Simulation summary

Crystal & Case & Theory & Remark & Pt site-projected magnetic moment inside the PAW augmentation sphere, defect charge 0 [Bohr magnetons] \\
\hline
C-type Sc$_{2}$O$_{3}$ & platinum incorporated on the scandium sublattice, on the 24d site with 6 O neighbours at a mean 2.12 Å & DFT-r2SCAN & the spin is unsure & 0.60 \\